LAK on r²SCAN geometries run on amorphous oxide of Ga and Zn in the atomic ratio 1:2, O atom (bonded to 5 Zn at 1.96 to 2.26 Å), defect-free quenched configuration #5 (remark: such values missed their lab check; a learned potential made the glass) finished: ¹⁷O quadrupolar coupling constant C_Q = -1.45 MHz
PW6B95-D3(BJ)//ωB97X-D3(BJ) run on the gas-phase abstraction Rh(MeCp)(chd) + Br → Rh(cyclo[C(CH2)CHCHCHCH])(chd) + HBr, chd: 1,3-cyclohexadiene (remark: the same calculation in ωB97M-V missed its lab check on transition metals' reaction enthalpies) finished: ΔH of reaction at 298 K = 11.5 kJ/mol
r²SCAN+rVV10 run on an SnS-type monolayer of SnSiSeTe (Si and Se above, Sn and Te below), uniform polarization reversal at fixed lattice, s is the path length over all atoms (remark: not checked against measurements; the gap closes away from the polar form, so it's sensitive to the k-mesh) finished: energy at a distance of 1.87 Å along the path minus the initial energy = 293.6 meV per 4-atom cell, energy at a distance of 2.13 Å along the path minus the initial energy = 90.2 meV per 4-atom cell, energy at a distance of 2.4 Å along the path minus the initial energy = 0.0 meV per 4-atom cell
DFT-r2SCAN run on a-In–Ga–Zn–O with cation ratio In:Ga:Zn = 1:2:1, O atom (bonded to 1 In and 2 Ga; 3.15 Å from the defect) at an O vacancy holding one H (charge +1; as H on metal; the missing O was bonded to 1 In, 1 Ga and 1 Zn; nearest metals Zn at 2.0 Å, Ga at 2.0 Å, In at 2.9 Å, Ga at 3.1 Å and Ga at 3.2 Å) (remark: such values missed their lab check; a learned potential made the glass) finished: ¹⁷O quadrupolar coupling constant C_Q = 6.48 MHz, asymmetry parameter of the nuclear quadrupole interaction = 0.13
DFT-HSE06 run on monoclinic hafnia, complex of W incorporated on the Hf sublattice and Sn incorporated on the Hf sublattice, charge -1, spin 1/2, about C1 symmetry, nucleus: W with 7 O at 2.03 to 2.18 Å, part of the defect and with the most spin (remark: transition-metal guests' couplings missed their lab check; this charge is never the stable one; may be spin-contaminated; much of the isotropic part may be the PAW potential's error; the PAW potential made test molecules' isotropic parts too large; the orbital term is left out, and may be large; the isotropic part lacks core polarization; in a test radical the isotropic part was over 25% off the all-electron value) finished: ¹⁸³W isotropic hyperfine coupling constant = -341 MHz
r²SCAN on HSE06 geometries run on HZO (HfZrO4) (#7), complex of Ta incorporated on the Hf sublattice and F incorporated on the O sublattice, polar orthorhombic phase, Hf and Zr in alternate (001) planes, charge -1, spin 1/2, on the O site with 2 Hf and 2 Zr at a mean 2.19 Å, about C1 symmetry, nucleus: F with 2 Zr at 2.16 to 2.33 Å, 1 Hf at 2.21 Å and 1 O at 2.47 Å, part of the defect, 3.08 Å from the atom with the most spin (remark: this charge is never the stable one; in a test radical the isotropic part was over 25% off the all-electron value) finished: isotropic part of the fluorine-19 hyperfine coupling = 16.9 MHz, anisotropic ¹⁹F hyperfine constant b (A∥ = a + 2b) = 3.69 MHz
DFT-r2SCAN run on β-gallium(III) oxide, C incorporated on the O sublattice, three-coordinated O site next to two tetrahedral Ga, q = -1, 1 unpaired electron finished: C off-centering distance d_off = 0.08 Å
harmonic transition-state theory on RPBE//rev-vdW-DF2 run on decomposition of surface-bound SiH(CH3)3 to surface-bound Si(CH3)3 and H on Mo(110) with 10.7 coadsorbed O atoms per nm², supercell area of 1.12 nm² (remark: the layer has a lower arrangement that the search missed; the barrier may be too high, as the path starts above the reactants' lowest state; the saddle has no imaginary mode on a rigid slab; any barrier to entering the layer is left out; may be too fast, as any rise to the separated fragments isn't counted) finished: log10 of the unblocked reaction probability per gas-surface encounter at 300 °C (no blocking by the layer) = -15.0
HSE06 on r²SCAN geometries run on amorphous oxide of In and Zn in the atomic ratio 1:2, O atom (bonded to 1 In and 3 Zn; to 1 In and 4 Zn without the defect; 2.95 Å from the defect) at interstitial H (charge -1; as a hydroxyl; nearest metals Zn at 2.7 Å, In at 2.7 Å, Zn at 2.8 Å, Zn at 3.1 Å and Zn at 3.1 Å) (remark: such values missed their lab check; a learned potential made the glass; it may ionize in a larger cell; metals trap two of the electrons, and in HSE06 such forms are almost never as stable as charge +1; includes a lasting rearrangement of the glass) finished: ¹⁷O quadrupolar coupling constant C_Q = 3.43 MHz
DFT-r2SCAN run on Co segregated at the Σ7 (321)[-111] symmetric tilt grain boundary in fcc Ir, solute on the Ir site 3.5 Å away from the interface plane, boundary area of 0.83 nm² per solute atom (remark: this method missed its lab check) finished: solute segregation energy, referenced to a substitutional site in bulk Ir (negative values favour segregation) = -0.06 eV
rev-vdW-DF2 run on SiH2CH3 adsorbed on Si/Ti-terminated Ti5Si3(0001) (remark: the program warned about an electronic state) finished: shortest Si-Ti distance (adsorbate Si, surface Ti) = 2.53 Å, shortest H-Ti distance (adsorbate H, surface Ti) = 2.08 Å, maximum C–H bond distance in the adsorbate = 1.12 Å, d(C–Si) in the adsorbate = 1.89 Å, d(Si–H) in the adsorbate = 1.57 Å
r²SCAN+rVV10 run on restructured amorphous Si3N4 surface bearing NH2 and NH following uptake of 5.2 HF per nm², 1.16 nm² supercell (remark: a rebuilt layer, which a real surface needn't reach; one patch of a glass that a learned potential made; the starting surface has a lower form) finished: vacuum-level shift ΔE_vac from the unmodified surface, with the slab-interior potential as reference = 0.41 eV